Calculated properties

Crystal	System	Method	Remark	Shift of the top interface's electron barrier from the stoichiometric interface's [eV]
ferroelectric o-phase (Pca21) Hf0.5Zr0.5O2 (111) layer between two grounded Ru (0001) contacts	6 cation planes thick, ordered alloy, hcp Ru strained to fit the film, abrupt single-domain model, polarization counted from cubic fluorite, with Mo in place of all the outermost cations and 1 O added for each outermost cation at its top interface, polarized toward the top interface	r2SCAN+rVV10	not checked against measurements; rough, as the potential in the film isn't linear; the film became distorted at an interface	0.31